First-principles data

crystal & space group & system & experiment & functional & remark & result \\
\hline
PuRuB4 & Cmmm & +2% [010] uniaxial strain & - & PET-OMat-S (machine-learned potential) & not the ground state & atomic volume 10.3 Å³ per atom \\
MgMoN2 & P63/mmc & - & - & r2SCAN meta-GGA & - & hole effective mass (harmonic mean over directions) 0.418 m_0 \\
CuC4N6 & P42/mnm & - & - & PET-OMat-S+D3(BJ) (machine-learned potential) & without LO-TO splitting & highest phonon wavenumber at q = 0 (without LO–TO splitting) 2317 cm^-1 \\
FeCoCd & P63/mmc & - & - & r2SCAN meta-GGA & - & calculated density 8.739 g/cm³; mean nearest-neighbour (NN) spacing 2.552 angstrom; lattice parameter a 4.362 angstrom; c-axis lattice parameter 5.239 angstrom; mean distance d_avg of the 11 nearest atoms from the Cd site 2.712 angstrom \\
La2AsSe & Fmmm & - & - & r2SCAN meta-GGA & - & atomic volume 29.1 Å³ per atom \\
ordered SnS1.5Se0.5 & P-1 & - & - & PBEsol+D3 & doubtful: it includes the strain energy of another functional's geometry & formation energy -0.48 eV atom⁻¹ \\
BaMnNiAs2 & I-4m2 & uud spin arrangement & - & r2SCAN meta-GGA & - & net magnetic moment μ 0.20 μB/atom \\
TaNb4TiC3 & Cm & - & - & GGA-PBEsol & - & D(E) averaged from about 0.2 eV below to about 0.2 eV above E_F 0.329 states/eV per atom \\
NbWRu2Ni4Si10 & C2 & - & - & r2SCAN meta-GGA & - & calculated density 6.416 g/cm³; mean nearest-neighbour (NN) spacing 2.373 angstrom; lattice parameter a 5.573 angstrom; b-axis lattice constant 16.58 angstrom; c-axis lattice parameter 5.571 angstrom; cell angle beta (conventional cell) 91.02 degrees \\
Ru3Pt & Imm2 & under +1.5% shear between [100] and [010] & - & r2SCAN+SOC & - & theoretical VBM–CBM gap 0.00 eV \\
RhIn2 & Fm-3m & - & - & PET-OMat-S (machine-learned potential) & without LO-TO splitting & highest phonon wavenumber at q = 0 (without LO–TO splitting) 154 cm^-1 \\
Ni2Fe2Co2Pd & Pm & ordered, space group Pm, 42% unlike pairs & - & MACE-MPA-0 (machine-learned potential) & - & atomic volume 12.1 Å³ per atom \\
AgSbTe2 & Cmmm & - & - & HSE06 hybrid DFT & doubtful & mean Fermi speed 9.237 10⁵ m/s \\
Au9In3Bi2Sb & R3 & at 2 gigapascals & - & GGA-PBEsol & - & D(E) averaged from about 0.4 eV below to about 0.4 eV above E_F 0.344 states/eV per atom \\
CsRb3Cd4O2S4 & P1 & - & - & evGW@r2SCAN & - & theoretical minimum vertical band gap 3.227 eV \\
M-Nb2O5 & I4/mmm & -2% uniaxial strain along [110] & unstrained Nb2O5 (orthorhombic, Pbam): band gap 3.5 eV & r2SCAN+SOC & - & theoretical minimum vertical band gap 2.269 eV \\